First-principles data

r²SCAN on HSE06 geometries predicts that the C_i–O_i center in 4H-SiC (space group P6_3mc, #186) (4H polytype, charge -1, spin 1/2, about Cs symmetry, nucleus: C with 4 Si at 1.84 to 1.91 Å, 2.74 Å from the atom with the most spin, mean of 2 alike) (remark: in a test radical the isotropic part was over 25% off the all-electron value) has a ¹³C Fermi contact term a of 31.8 MHz and a dipolar part of the ¹³C hyperfine interaction, (A∥ − A_iso)/2 of 2.81 MHz.